Simulation summary

## the aqueous cleavage of the Ge-Si bond of GeH2(SiH3)-SiH3 (a cluster model of SiGe) by F⁻, 2 further explicit waters, etchant at 1 mol/L, direct path with no adduct
B3LYP-D4/C-PCM results
remark: this method missed its lab check; ωB97M-V's barriers for Ge and SiGe are far above those from measured etch rates
free energy difference at 25 °C between the two points that fix the ωB97M-V barrier (upper minus lower): 170.9 kJ/mol

## wet-etch step in which aqueous NH<sub>2</sub>O⁻ breaks the Si-Ge bond of the SiGe cluster model Si(GeH<sub>3</sub>)<sub>2</sub>(OH)-GeH<sub>3</sub>, extra explicit waters: 3, etchant: 1 M, mechanism: associative
B3LYP-D4/C-PCM results
remark: this method missed its lab check; ωB97M-V's barriers for Ge and SiGe are far above those from measured etch rates
free energy difference at 25 °C between the two points that fix the ωB97M-V barrier (upper minus lower): 54.1 kJ/mol